Relaxed structures from a DFT study of interstitial Ga near the interface of amorphous SiO2 on amorphous InGaZnO4 (model 2)

They can include metastable forms and reference structures, such as a clean host or a free molecule. Learned potentials proposed many of the starting structures, and made any amorphous part.

A periodic cell (Ga21In20O150Si35Zn20, charge +2, net moment 1 μB), relaxed in r2SCAN:
246
Lattice="11 0 0 0 11 0 0 0 26.7144" pbc="T T T"
In 8.453 5.731 0.013
In 0.078 8.95 0.018
Zn 9.059 1.026 0.136
O 3.692 9.141 0.228
O 7.33 3.825 0.417
Zn 10.592 3.452 0.582
O 6.741 6.802 0.681
Zn 5.91 10.92 0.671
O 6.87 9.344 0.914
O 9.816 10.455 0.944
Ga 2.566 10.54 1.098
O 9.851 7.687 1.249
Zn 2.761 7.559 1.285
Zn 2.032 2.643 1.6
O 9.461 2.282 1.723
O 4.03 6.179 1.687
O 4.364 0.275 1.787
O 1.488 9.18 1.788
O 0.865 4.15 2.015
O 9.066 5.269 2.039
Ga 4.894 2.205 2.074
O 1.685 0.857 2.153
Zn 10.862 6.39 2.242
In 8.634 9.106 2.196
Zn 10.625 0.695 2.379
In 7.919 3.455 2.521
In 5.787 6.691 2.558
O 3.53 3.242 2.678
O 1.602 6.831 2.921
O 6.505 2.013 3.343
In 2.96 5.237 3.263
O 7.549 7.639 3.432
Ga 4.611 10.297 3.521
O 9.071 10.732 3.469
O 6.76 5.077 3.621
Ga 1.644 8.6 3.623
O 3.557 8.822 3.641
O 6.412 10.186 3.743
Ga 8.537 5.963 3.783
In 0.051 3.672 3.879
Ga 7.552 0.576 4.173
O 0.17 1.666 4.176
Zn 1.95 0.876 4.303
O 10.171 6.606 4.33
O 9.084 4.019 4.367
O 4.487 6.383 4.38
O 3.916 0.654 4.541
O 0.954 10.053 4.599
Zn 5.208 2.201 4.894
O 1.591 4.659 5.013
Zn 10.132 0.175 5.135
Zn 6.901 8.654 5.114
O 4.394 3.849 5.345
Ga 5.72 5.225 5.31
O 8.524 1.349 5.549
O 1.79 7.81 5.511
Ga 3.708 7.764 5.462
O 5.021 9.066 5.943
In 0.207 6.38 6.145
O 6.642 6.775 6.102
O 8.266 9.613 6.096
O 2.338 1.824 6.248
Ga 2.712 3.651 6.159
O 5.993 1.183 6.387
In 8.987 3.274 6.399
O 6.925 4.221 6.423
Ga 1.064 9.503 6.451
In 4.25 0.032 6.639
O 10.964 0.013 6.898
O 9.479 5.329 7.031
O 3.976 6.688 7.005
Zn 7.825 0.398 7.234
O 10.903 3.094 7.316
Ga 7.695 5.819 7.32
O 2.645 9.852 7.306
Ga 0.858 1.526 7.41
O 10.832 8.335 7.4
Zn 5.55 7.774 7.503
Zn 6.236 2.767 7.57
Ga 9.005 8.864 7.585
O 2.858 4.135 7.901
O 8.098 2.275 8.118
O 1.044 6.085 8.142
O 8.159 7.416 8.339
Ga 2.965 5.998 8.367
O 4.35 0.622 8.675
Zn 0.045 4.472 8.737
O 8.343 10.164 8.761
Zn 3.328 2.514 8.904
O 5.385 8.789 9.04
O 1.637 1.472 9.059
O 7.157 5.24 9.052
O 5.365 3.062 9.192
Ga 0.634 7.836 9.221
In 3.479 9.708 9.251
O 2.537 7.726 9.522
Ga 8.607 2.688 9.846
O 4.167 5.797 9.808
Ga 8.682 6.184 9.811
Ga 5.643 4.696 9.99
O 0.513 9.601 10.005
Zn 9.812 10.574 10.013
O 9.984 1.507 10.117
O 9.47 4.395 10.119
O 10.287 7.096 10.196
In 6.98 8.955 10.334
Ga 0.704 1.99 10.535
In 5.146 1.311 10.589
O 0.996 3.841 10.773
O 3.533 2.588 10.892
O 7.37 2.159 11.121
O 3.474 10.603 11.125
Ga 3.681 7.077 11.158
O 7.84 7.12 11.17
O 6.079 10.618 11.349
O 8.717 9.741 11.499
Ga 2.667 3.936 11.68
O 5.873 4.749 11.802
In 1.526 10.12 11.771
Zn 10.536 4.668 11.916
O 5.278 7.878 11.875
O 0.884 1.11 12.116
O 2.964 5.689 12.243
In 9.626 7.955 12.251
O 2.666 8.264 12.258
In 7.628 0.404 12.449
Zn 6.933 3.391 12.692
O 10.754 6.312 12.809
In 6.673 6.424 12.802
In 4.345 9.614 12.842
Zn 1.435 7.043 13.188
O 0.276 9.063 13.307
O 6.129 1.83 13.442
O 2.513 3.445 13.442
O 8.086 4.766 13.497
O 10.328 3.482 13.589
O 9.012 0.764 13.82
O 8.142 7.607 13.823
O 2.424 10.465 13.817
In 0.91 2.103 13.925
O 5.589 10.478 14.213
In 3.443 5.072 14.285
O 5.255 6.22 14.415
Si 1.11 9.847 14.505
Si 9.168 4.129 14.56
Si 5.587 1.005 14.75
O 0.157 0.076 15.001
Si 9.511 0.014 15.132
O 2.142 6.511 15.066
O 4.132 1.557 15.216
O 8.916 9.541 15.305
O 8.276 3.058 15.39
Si 8.149 8.136 15.356
O 4.001 8.244 15.585
O 9.849 5.046 15.727
Si 5.276 7.243 15.712
O 1.617 2.46 15.763
O 6.586 8.143 15.805
O 1.399 8.906 15.773
O 6.589 1.188 16.02
Si 2.501 7.766 16.05
Si 3.146 2.409 16.155
O 3.839 3.993 16.168
O 9.183 0.829 16.474
Si 7.976 1.895 16.468
O 8.898 7.284 16.483
O 5.053 6.237 16.958
Si 9.394 5.869 17.057
Si 4.629 4.754 17.431
O 2.551 7.499 17.624
O 3.185 1.933 17.684
O 5.906 3.896 17.817
O 8.198 5.119 17.847
O 7.986 2.465 17.973
O 10.546 6.164 18.152
O 0.759 0.785 18.432
Si 7.391 3.871 18.467
O 3.643 4.835 18.678
Si 2.038 1.766 18.807
Si 2.561 7.926 19.186
O 1.428 3.192 19.261
O 9.874 9.778 19.273
O 2.969 9.468 19.428
Si 10.861 0.056 19.582
Si 10.85 6.55 19.704
O 1.109 7.552 19.76
O 2.902 1.079 20.001
O 3.625 7.064 20.022
O 7.368 3.906 20.073
Si 3.803 5.477 20.165
O 9.921 1.133 20.375
O 9.678 7.417 20.436
O 0.144 5.156 20.5
Si 2.558 10.593 20.528
Si 9.296 8.983 20.609
Si 1.28 4.004 20.651
O 5.276 5.311 20.742
O 0.961 10.518 20.66
O 7.705 9.045 20.984
O 2.674 4.745 21.054
Si 6.507 4.468 21.317
Si 9.401 0.582 21.815
O 0.993 2.876 21.78
O 9.823 9.967 21.857
O 7.779 0.53 21.953
O 3.206 10.407 21.974
O 5.853 3.244 22.153
O 7.411 5.424 22.221
Si 7.265 9.994 22.251
O 5.677 9.839 22.375
O 10.058 1.508 22.967
Si 4.407 10.587 23.007
Si 0.488 2.252 23.162
O 4.85 1.104 23.323
O 8.869 7.374 23.334
O 9.711 4.978 23.39
Si 5.318 2.62 23.51
Si 8.328 5.843 23.471
O 7.877 9.696 23.744
O 1.42 1.187 23.991
O 0.539 3.447 24.25
O 3.996 3.37 24.151
O 1.037 5.984 24.319
Si 8.933 8.626 24.352
O 3.919 9.956 24.416
Si 10.862 4.876 24.489
O 6.505 2.792 24.623
O 10.372 9.128 24.817
O 7.603 5.588 24.868
O 3.282 7.382 24.892
Si 2.146 6.354 25.433
O 5.648 8.351 25.439
Si 4.066 8.705 25.408
Si 1.249 1.232 25.607
Si 3.506 3.49 25.672
O 8.243 8.101 25.774
O 2.864 4.941 25.945
O 10.3 4.893 26.039
O 10.835 1.771 26.2
O 2.408 2.353 26.224
Si 6.477 2.797 26.228
O 1.61 10.787 26.234
Si 6.811 8.151 26.502
O 4.841 3.042 26.61
O 1.401 7.116 26.65
O 7.026 1.298 26.687

A periodic cell (Ga21In20O150Si35Zn20, charge +2, net moment 1 μB), relaxed in r2SCAN:
246
Lattice="11 0 0 0 11 0 0 0 26.7144" pbc="T T T"
Zn 9.668 1.212 0.146
O 3.758 9.175 0.113
In 10.886 8.975 0.154
O 5.76 1.491 0.396
O 7.399 3.541 0.416
Zn 5.278 10.518 0.356
Zn 10.841 3.748 0.668
O 6.659 6.706 0.676
O 6.717 9.341 0.758
O 9.755 10.597 1.017
Zn 2.637 7.605 1.241
Ga 2.424 10.682 1.26
O 9.678 7.961 1.508
O 9.689 2.477 1.746
Zn 2.305 2.643 1.677
O 3.858 6.207 1.676
O 1.462 9.227 1.788
O 4.217 0.054 1.963
O 9.009 5.303 2.002
Ga 5.063 1.778 2.089
O 1.146 4.14 2.136
O 1.558 0.986 2.275
In 8.303 9.329 2.28
In 5.658 6.611 2.542
Zn 10.589 6.614 2.461
Zn 10.471 0.776 2.604
In 7.966 3.392 2.562
O 3.9 3.026 2.725
O 1.418 6.882 2.899
In 2.791 5.281 3.247
O 6.499 1.977 3.287
O 7.368 7.628 3.409
O 8.814 10.935 3.519
O 6.692 5.021 3.603
Ga 1.536 8.588 3.668
O 3.442 8.689 3.684
Ga 4.537 10.124 3.66
Ga 8.387 5.974 3.789
O 6.349 10.166 3.793
In 0.037 3.616 3.862
Zn 1.794 0.844 4.409
O 0.032 1.644 4.367
O 9.065 4.004 4.354
O 4.403 6.295 4.379
O 9.973 6.66 4.421
Ga 7.262 0.662 4.531
O 3.717 0.5 4.575
O 0.792 10.005 4.64
Zn 4.727 2.254 4.656
O 1.49 4.697 5.069
Zn 6.905 8.603 5.139
Zn 9.937 10.947 5.183
Ga 5.669 5.164 5.318
O 4.306 3.863 5.528
Ga 3.635 7.69 5.467
O 1.715 7.781 5.546
O 8.528 1.319 5.758
O 4.974 9.019 5.905
O 5.901 1.237 5.978
O 8.412 9.48 6.013
O 6.588 6.73 6.115
In 0.141 6.352 6.179
O 2.281 1.865 6.27
Ga 2.593 3.707 6.252
In 9.022 3.301 6.416
O 6.93 4.192 6.395
Ga 1.009 9.475 6.506
In 4.284 10.991 6.606
O 3.924 6.666 7.024
O 10.883 10.993 6.968
O 9.444 5.328 7.057
Ga 7.649 5.768 7.332
O 2.613 9.868 7.303
Ga 0.834 1.494 7.433
Zn 6.233 2.628 7.388
O 10.884 3.07 7.428
Zn 8.406 0.494 7.529
Zn 5.512 7.732 7.501
O 10.82 8.296 7.456
Ga 8.985 8.76 7.584
O 2.715 4.128 8.017
O 8.083 2.321 8.177
O 1.021 6.089 8.203
Ga 2.944 5.999 8.417
O 8.094 7.371 8.371
O 4.422 0.587 8.603
Zn 0.202 4.404 8.845
O 8.434 10.078 8.793
Zn 3.342 2.474 8.886
O 5.378 3.022 9.042
O 5.387 8.774 9.022
O 1.664 1.406 9.071
O 7.199 5.151 9.071
In 3.478 9.692 9.226
Ga 0.633 7.794 9.251
O 2.553 7.698 9.56
O 4.218 5.779 9.797
Ga 8.698 6.12 9.817
Ga 8.619 2.698 9.899
Ga 5.651 4.612 9.948
O 0.531 9.554 10.041
O 9.97 1.451 10.11
Zn 9.828 10.494 10.128
O 9.504 4.361 10.197
O 10.268 7.082 10.222
In 6.946 8.854 10.375
In 5.25 1.302 10.492
Ga 0.699 1.917 10.531
O 1.028 3.77 10.782
O 3.646 2.582 10.86
O 7.356 2.103 11.126
O 3.483 10.576 11.096
Ga 3.718 7.039 11.163
O 7.855 7.044 11.187
O 6.075 10.583 11.329
O 8.684 9.671 11.547
Ga 2.717 3.874 11.668
O 5.893 4.682 11.772
In 1.564 10.071 11.78
O 5.327 7.85 11.859
Zn 10.561 4.613 11.955
O 0.893 1.059 12.118
O 2.994 5.635 12.232
In 9.642 7.888 12.265
O 2.727 8.224 12.291
In 7.589 0.328 12.504
Zn 6.942 3.345 12.697
In 6.692 6.348 12.798
O 10.8 6.264 12.823
In 4.385 9.607 12.809
Zn 1.475 7.005 13.19
O 0.307 9.014 13.307
O 2.553 3.378 13.428
O 6.162 1.809 13.492
O 8.107 4.703 13.512
O 10.358 3.431 13.62
O 9.02 0.727 13.824
O 8.163 7.533 13.831
O 2.447 10.437 13.82
In 0.944 2.048 13.929
O 5.664 10.443 14.184
In 3.461 5.012 14.28
O 5.268 6.173 14.398
Si 1.135 9.803 14.503
Si 9.191 4.079 14.582
Si 5.625 0.957 14.776
O 0.174 0.03 14.998
O 2.172 6.454 15.072
Si 9.527 10.971 15.129
O 4.155 1.459 15.241
O 8.927 9.498 15.284
O 8.308 3.015 15.427
Si 8.164 8.09 15.351
O 4.025 8.198 15.585
O 9.872 5.019 15.734
Si 5.296 7.193 15.698
O 1.658 2.414 15.765
O 6.6 8.102 15.793
O 1.426 8.859 15.768
Si 2.526 7.717 16.047
O 6.617 1.135 16.056
Si 3.184 2.343 16.166
O 3.899 3.917 16.156
O 9.209 0.772 16.483
Si 8.007 1.844 16.496
O 8.908 7.255 16.494
O 5.09 6.177 16.939
Si 9.418 5.843 17.062
Si 4.667 4.697 17.421
O 2.575 7.457 17.622
O 3.217 1.872 17.698
O 5.94 3.855 17.857
O 8.234 5.076 17.851
O 8.02 2.417 18.002
O 10.565 6.168 18.155
O 0.775 0.756 18.447
Si 7.435 3.832 18.487
O 3.647 4.793 18.641
Si 2.063 1.724 18.816
O 1.458 3.165 19.228
Si 2.61 7.88 19.182
O 9.871 9.78 19.308
O 3.018 9.422 19.425
Si 10.889 0.031 19.605
Si 10.875 6.534 19.71
O 1.168 7.493 19.778
O 2.907 1.029 20.025
O 3.7 7.02 19.991
O 7.438 3.89 20.094
Si 3.817 5.427 20.13
O 10.01 1.112 20.458
O 0.13 5.118 20.48
O 9.727 7.414 20.464
Si 2.58 10.528 20.533
Si 1.286 3.986 20.61
O 0.987 10.425 20.644
O 5.263 5.165 20.719
Si 9.34 8.976 20.655
O 2.66 4.75 21.02
O 7.752 9.066 21.022
Si 6.57 4.48 21.32
O 1.028 2.846 21.725
Si 9.531 0.556 21.911
O 9.889 9.925 21.926
O 3.19 10.307 21.997
O 7.914 0.547 22.072
O 7.393 5.596 22.121
O 6.095 3.295 22.305
O 5.716 10.025 22.265
Si 7.311 10.032 22.272
Si 4.426 10.688 22.936
O 4.652 1.265 23.112
O 10.234 1.459 23.062
Si 0.607 2.326 23.17
O 9.576 4.877 23.374
Si 8.261 5.84 23.449
O 8.927 7.329 23.421
Si 5.293 2.668 23.523
O 7.794 9.611 23.778
O 1.654 1.39 24.012
O 0.628 3.623 24.138
O 4.043 3.587 24.069
O 0.773 6.219 24.208
Si 10.778 4.948 24.422
Si 8.889 8.598 24.419
O 4.17 10.091 24.427
O 3.047 7.653 24.641
O 6.337 2.495 24.781
O 7.458 5.504 24.796
O 10.264 9.224 24.931
Si 1.937 6.631 25.243
Si 4.068 8.726 25.279
O 5.573 8.107 25.354
Si 1.568 1.499 25.625
Si 3.551 3.909 25.571
O 2.695 5.249 25.705
O 8.2 7.978 25.802
O 10.247 4.954 25.992
O 0.166 2.101 26.193
O 2.669 2.635 26.229
O 1.886 0.073 26.279
Si 6.15 2.906 26.323
O 4.877 3.907 26.512
O 1.292 7.331 26.549
Si 6.733 8.037 26.467
In 8.285 5.523 26.673

A periodic cell (Ga21In20O150Si35Zn20, charge +2, net moment 1 μB), relaxed in r2SCAN:
246
Lattice="11 0 0 0 11 0 0 0 26.7144" pbc="T T T"
Zn 9.517 1.172 0.137
In 10.922 8.98 0.092
Zn 5.126 10.365 0.219
O 6.024 1.279 0.482
O 7.329 3.561 0.501
Zn 10.829 3.629 0.637
O 6.7 6.69 0.676
O 6.683 9.316 0.692
O 9.743 10.572 1.026
Zn 2.672 7.647 1.181
Ga 2.346 10.711 1.282
O 9.713 7.943 1.448
O 3.902 6.277 1.638
O 9.599 2.421 1.721
Zn 2.396 2.643 1.672
O 1.439 9.207 1.762
O 4.12 10.976 1.84
O 9.016 5.33 1.998
O 1.067 4.109 2.072
In 8.346 9.326 2.204
O 1.507 1.032 2.25
Ga 5.645 0.97 2.259
Zn 10.621 6.562 2.358
In 5.675 6.64 2.533
Zn 10.429 0.799 2.615
In 7.991 3.454 2.6
O 3.68 3.348 2.865
O 1.415 6.836 2.871
In 2.808 5.26 3.135
O 6.517 2.116 3.442
O 7.358 7.721 3.406
O 6.236 10.539 3.386
O 6.754 5.094 3.618
Ga 1.506 8.547 3.623
O 3.406 8.62 3.614
O 8.803 10.898 3.564
Ga 8.448 6.027 3.772
In 0.117 3.631 3.884
Ga 4.549 9.978 3.939
Zn 1.827 0.821 4.312
Zn 4.607 2.476 4.267
O 0.087 1.657 4.38
O 9.148 4.053 4.363
O 4.409 6.195 4.39
O 9.996 6.755 4.411
O 3.794 0.6 4.493
Ga 7.326 0.697 4.613
O 0.85 10.008 4.591
O 1.573 4.69 5.09
Zn 9.997 0.013 5.231
Zn 7.002 8.497 5.203
Ga 5.731 5.147 5.312
Ga 3.652 7.643 5.396
O 1.731 7.777 5.528
O 5.049 9.046 5.566
O 4.523 3.699 5.742
O 8.627 1.366 5.762
O 8.347 9.576 6.028
O 6.129 0.987 6.208
In 0.166 6.381 6.167
O 6.587 6.747 6.152
O 2.389 1.862 6.342
Ga 2.698 3.726 6.258
In 9.075 3.302 6.442
O 7.044 4.249 6.366
Ga 1.105 9.486 6.464
In 4.132 0.38 6.618
O 0.028 10.987 6.936
O 3.933 6.766 7.021
O 9.515 5.34 7.078
O 2.76 9.874 7.201
Zn 6.166 2.79 7.334
Ga 7.728 5.815 7.327
Zn 7.843 0.504 7.434
O 10.941 3.096 7.431
O 10.846 8.36 7.428
Ga 0.863 1.516 7.46
Zn 5.535 7.732 7.526
Ga 9.029 8.886 7.587
O 2.749 4.211 8.007
O 8.023 2.371 8.164
O 1.029 6.152 8.206
O 8.176 7.436 8.328
Ga 2.939 6.083 8.411
O 4.397 0.701 8.649
Zn 0.172 4.476 8.827
O 8.361 10.175 8.766
O 5.446 8.882 8.944
Zn 3.316 2.592 8.958
O 5.363 3.131 9.034
O 1.674 1.462 9.107
O 7.195 5.26 9.054
Ga 0.629 7.872 9.237
In 3.532 9.761 9.185
O 2.555 7.793 9.532
O 4.233 5.89 9.776
Ga 8.712 6.201 9.815
Ga 8.6 2.752 9.862
Ga 5.656 4.712 9.94
O 0.49 9.629 10.019
O 9.96 1.532 10.119
Zn 9.793 10.592 10.064
O 9.492 4.423 10.174
O 10.292 7.136 10.233
In 6.967 8.948 10.348
In 5.282 1.411 10.491
Ga 0.681 1.982 10.549
O 1.022 3.831 10.788
O 3.671 2.666 10.905
O 7.352 2.175 11.121
O 3.466 10.606 11.072
Ga 3.708 7.107 11.163
O 7.855 7.129 11.172
O 6.069 10.659 11.303
O 8.691 9.746 11.521
Ga 2.695 3.933 11.694
O 5.909 4.766 11.759
O 5.32 7.926 11.834
In 1.547 10.121 11.752
Zn 10.541 4.67 11.95
O 0.892 1.112 12.126
O 3.005 5.691 12.231
In 9.643 7.962 12.259
O 2.705 8.27 12.282
In 7.585 0.384 12.494
Zn 6.934 3.416 12.693
O 10.779 6.317 12.83
In 6.689 6.432 12.79
In 4.37 9.673 12.786
Zn 1.461 7.05 13.188
O 0.304 9.069 13.299
O 6.171 1.867 13.485
O 2.517 3.45 13.451
O 8.09 4.761 13.532
O 10.329 3.465 13.605
O 9.004 0.725 13.839
O 8.158 7.601 13.829
O 2.45 10.481 13.806
In 0.922 2.097 13.94
O 5.665 10.495 14.155
In 3.463 5.071 14.288
O 5.265 6.239 14.395
Si 1.141 9.85 14.495
Si 9.174 4.111 14.583
Si 5.625 1.005 14.759
O 0.178 0.073 14.998
O 2.165 6.505 15.068
Si 9.532 10.986 15.144
O 4.152 1.509 15.209
O 8.973 9.499 15.337
O 8.296 3.039 15.427
Si 8.164 8.115 15.366
O 4.018 8.246 15.613
O 9.871 5.024 15.744
Si 5.292 7.244 15.708
O 1.653 2.449 15.771
O 6.595 8.155 15.798
O 1.427 8.907 15.765
O 6.607 1.162 16.047
Si 2.517 7.759 16.056
Si 3.184 2.379 16.152
O 3.902 3.953 16.152
O 9.204 0.798 16.488
Si 7.998 1.866 16.494
O 8.86 7.232 16.502
O 5.079 6.213 16.939
Si 9.425 5.844 17.076
Si 4.677 4.726 17.417
O 2.553 7.468 17.627
O 3.23 1.879 17.675
O 5.968 3.9 17.828
O 8.29 5.066 17.927
O 8.007 2.418 18.006
O 10.604 6.195 18.126
O 0.791 0.732 18.411
Si 7.438 3.831 18.511
O 3.669 4.774 18.65
Si 2.073 1.709 18.786
O 1.454 3.14 19.21
Si 2.623 7.853 19.197
O 9.897 9.745 19.26
O 3.025 9.395 19.445
Si 10.894 0.011 19.564
Si 10.887 6.505 19.698
O 1.198 7.437 19.817
O 2.921 1.013 19.991
O 3.734 6.991 19.982
O 7.382 3.84 20.118
Si 3.805 5.396 20.147
O 9.988 1.083 20.4
O 0.09 5.068 20.447
O 9.733 7.386 20.436
Si 2.579 10.525 20.522
Si 1.259 3.951 20.594
Si 9.343 8.948 20.603
O 0.986 10.431 20.625
O 5.208 5.08 20.809
O 7.751 9.03 20.95
O 2.611 4.747 21.006
Si 6.549 4.428 21.37
O 1.022 2.803 21.71
Si 9.504 0.525 21.851
O 9.876 9.899 21.874
O 7.887 0.505 22.008
O 3.177 10.332 21.994
O 7.387 5.576 22.112
O 5.703 9.967 22.188
Si 7.3 9.982 22.205
O 6.14 3.259 22.41
Si 4.444 10.629 22.917
O 10.192 1.427 23.007
Si 0.581 2.26 23.143
O 4.722 1.185 23.191
O 9.564 4.822 23.357
Si 8.267 5.811 23.434
O 8.956 7.29 23.4
Si 5.33 2.603 23.612
O 7.782 9.559 23.711
O 1.592 1.29 23.997
O 0.603 3.538 24.132
O 4.049 3.492 24.137
O 0.775 6.114 24.212
Si 10.757 4.864 24.417
Si 8.891 8.576 24.378
O 4.182 9.945 24.37
O 3.087 7.451 24.563
O 7.46 5.487 24.78
O 6.332 2.432 24.902
O 10.253 9.238 24.885
Si 1.946 6.509 25.244
Si 4.089 8.548 25.181
O 5.611 7.983 25.285
Si 1.453 1.381 25.609
Si 3.501 3.759 25.628
O 2.667 5.119 25.765
O 8.218 7.967 25.77
O 10.219 4.862 25.982
O 0.046 1.991 26.144
O 2.562 2.501 26.232
O 1.752 10.948 26.277
Si 6.749 7.997 26.427
Si 6.131 2.776 26.465
O 1.309 7.289 26.508
O 4.768 3.651 26.647
In 8.276 5.471 26.655
O 3.724 9.006 26.703

A periodic cell (Ga21In20O150Si35Zn20, charge +3), relaxed in r2SCAN:
246
Lattice="11 0 0 0 11 0 0 0 26.7144" pbc="T T T"
Zn 9.712 1.24 0.147
O 3.741 9.19 0.122
In 10.876 8.991 0.151
Zn 5.272 10.541 0.317
O 5.765 1.508 0.383
O 7.408 3.551 0.419
Zn 10.865 3.79 0.653
O 6.649 6.716 0.675
O 6.701 9.355 0.754
O 9.743 10.628 1.012
Zn 2.622 7.598 1.232
Ga 2.434 10.677 1.246
O 9.668 8.005 1.525
Zn 2.322 2.633 1.639
O 3.839 6.191 1.677
O 9.731 2.525 1.774
O 1.452 9.236 1.784
O 4.228 0.067 1.951
O 9.012 5.333 1.992
Ga 5.078 1.782 2.076
O 1.18 4.139 2.135
O 1.569 0.987 2.267
In 8.274 9.36 2.271
In 7.969 3.416 2.545
In 5.646 6.611 2.524
Zn 10.58 6.65 2.454
Zn 10.477 0.77 2.599
O 3.905 3.018 2.7
O 1.41 6.888 2.889
O 6.513 1.998 3.264
In 2.78 5.293 3.263
O 7.346 7.644 3.39
O 8.8 10.962 3.503
O 6.694 5.035 3.585
Ga 4.537 10.137 3.646
Ga 1.531 8.598 3.658
O 3.436 8.707 3.67
In 0.015 3.592 3.803
Ga 8.376 6.003 3.769
O 6.348 10.19 3.782
O 9.068 4.013 4.335
Zn 1.789 0.845 4.396
O 0.026 1.642 4.356
O 4.402 6.327 4.354
O 9.964 6.672 4.405
Ga 7.253 0.69 4.529
O 3.712 0.503 4.565
Zn 4.694 2.266 4.646
O 0.779 10.008 4.632
O 1.467 4.685 5.011
Zn 6.904 8.615 5.128
Zn 9.908 10.92 5.17
Ga 5.651 5.181 5.3
O 4.24 3.914 5.418
Ga 3.632 7.715 5.456
O 1.71 7.782 5.524
O 8.523 1.328 5.755
O 5.882 1.273 5.945
O 4.978 9.037 5.884
O 8.444 9.457 5.962
O 6.578 6.74 6.087
O 2.272 1.881 6.235
Ga 2.563 3.722 6.224
In 0.118 6.378 6.169
In 9.015 3.32 6.394
O 6.897 4.198 6.372
Ga 0.998 9.493 6.498
In 4.289 10.998 6.596
O 10.867 0.019 6.955
O 9.421 5.345 7.01
O 3.925 6.676 6.996
Ga 7.63 5.777 7.312
O 2.61 9.873 7.275
Ga 0.828 1.521 7.407
Zn 6.248 2.622 7.386
O 10.896 3.108 7.379
O 10.814 8.308 7.431
Zn 5.512 7.738 7.492
Zn 8.515 0.542 7.557
Ga 8.972 8.77 7.565
O 2.734 4.148 7.976
O 8.097 2.356 8.16
O 1.008 6.088 8.162
O 8.075 7.38 8.34
Ga 2.937 6.019 8.394
O 4.412 0.597 8.582
Zn 0.189 4.414 8.844
O 8.449 10.093 8.764
Zn 3.34 2.496 8.867
O 1.661 1.434 9.038
O 5.375 3.028 9.023
O 7.188 5.16 9.045
O 5.378 8.791 9
Ga 0.623 7.808 9.234
In 3.465 9.702 9.214
O 2.537 7.703 9.52
O 4.213 5.795 9.772
Ga 8.681 6.132 9.801
Ga 8.612 2.709 9.9
Ga 5.642 4.621 9.932
O 0.526 9.57 10.016
O 9.97 1.459 10.056
Zn 9.813 10.498 10.138
O 9.497 4.374 10.174
O 10.249 7.097 10.185
In 6.913 8.853 10.386
In 5.235 1.315 10.488
Ga 0.695 1.924 10.508
O 3.637 2.603 10.835
O 1.019 3.78 10.751
O 7.347 2.107 11.111
O 3.469 10.589 11.077
Ga 3.715 7.039 11.155
O 7.841 7.048 11.17
O 6.056 10.594 11.309
O 8.659 9.675 11.533
Ga 2.703 3.884 11.657
O 5.893 4.691 11.748
O 5.319 7.863 11.843
In 1.55 10.081 11.765
Zn 10.551 4.616 11.946
O 0.878 1.07 12.095
O 2.991 5.64 12.219
In 9.627 7.896 12.255
O 2.716 8.231 12.258
In 7.549 0.322 12.519
Zn 6.938 3.354 12.686
In 6.685 6.349 12.793
O 10.799 6.279 12.783
In 4.36 9.612 12.809
Zn 1.468 7.017 13.184
O 0.298 9.021 13.284
O 2.531 3.385 13.41
O 6.13 1.831 13.472
O 8.105 4.714 13.487
O 10.35 3.445 13.602
O 9.011 0.743 13.795
O 8.153 7.54 13.813
O 2.435 10.44 13.798
In 0.926 2.055 13.918
O 5.669 10.464 14.151
In 3.44 5.011 14.281
O 5.25 6.178 14.376
Si 1.121 9.811 14.486
Si 9.183 4.095 14.568
Si 5.608 0.976 14.763
O 0.16 0.041 14.969
O 2.158 6.466 15.059
Si 9.511 10.987 15.106
O 4.135 1.456 15.232
Si 8.151 8.103 15.334
O 8.905 9.515 15.25
O 8.296 3.029 15.404
O 4.011 8.21 15.553
O 9.861 5.039 15.715
Si 5.279 7.2 15.676
O 1.411 8.868 15.749
O 1.644 2.419 15.75
O 6.584 8.107 15.767
O 6.606 1.154 16.035
Si 2.515 7.732 16.035
O 3.883 3.918 16.146
Si 3.166 2.344 16.162
O 9.197 0.788 16.459
Si 7.997 1.862 16.48
O 8.902 7.276 16.475
O 5.063 6.185 16.915
Si 9.408 5.863 17.047
Si 4.652 4.706 17.41
O 2.571 7.485 17.61
O 3.199 1.873 17.692
O 5.93 3.869 17.84
O 8.219 5.095 17.827
O 8.013 2.436 17.983
O 10.55 6.186 18.143
O 0.761 0.764 18.453
Si 7.425 3.851 18.469
O 3.636 4.802 18.632
Si 2.05 1.732 18.818
O 1.447 3.176 19.223
Si 2.601 7.897 19.176
O 9.858 9.794 19.317
O 3.009 9.436 19.434
Si 10.877 0.042 19.614
Si 10.863 6.549 19.699
O 1.157 7.506 19.764
O 2.894 1.042 20.03
O 3.692 7.031 19.978
O 7.431 3.914 20.077
Si 3.804 5.439 20.12
O 9.999 1.121 20.471
O 0.116 5.132 20.469
O 9.717 7.425 20.464
Si 2.569 10.542 20.54
Si 1.273 4.002 20.599
O 5.247 5.173 20.718
Si 9.328 8.986 20.66
O 0.976 10.438 20.655
O 2.646 4.766 21.011
O 7.741 9.075 21.033
Si 6.563 4.496 21.305
O 1.012 2.867 21.723
Si 9.525 0.562 21.922
O 9.877 9.929 21.938
O 3.18 10.329 22.01
O 7.908 0.557 22.094
O 7.383 5.612 22.114
O 6.103 3.306 22.294
O 5.706 10.038 22.28
Si 7.302 10.041 22.28
Si 4.418 10.71 22.941
O 4.649 1.285 23.127
O 10.234 1.463 23.075
Si 0.601 2.341 23.164
O 9.562 4.881 23.376
Si 8.249 5.848 23.44
O 8.926 7.333 23.43
Si 5.301 2.689 23.514
O 7.777 9.613 23.791
O 1.659 1.414 24.009
O 0.618 3.633 24.143
O 4.056 3.615 24.068
O 0.766 6.231 24.202
Si 10.771 4.961 24.412
Si 8.88 8.607 24.418
O 4.168 10.119 24.445
O 3.029 7.677 24.644
O 6.348 2.519 24.775
O 7.442 5.514 24.79
O 10.252 9.239 24.938
Si 1.926 6.644 25.238
Si 4.052 8.746 25.28
O 5.553 8.118 25.364
Si 1.584 1.523 25.617
Si 3.565 3.936 25.566
O 2.694 5.268 25.707
O 8.195 7.981 25.811
O 10.245 4.978 25.99
O 0.195 2.14 26.211
O 2.689 2.653 26.231
O 1.886 0.097 26.277
Si 6.157 2.927 26.312
O 4.889 3.932 26.515
O 1.274 7.337 26.549
Si 6.723 8.048 26.463
In 8.281 5.544 26.654
